Computed values

* cubic Al5Se8 (#216): PBEsol formation energy per atom -0.76 eV atom⁻¹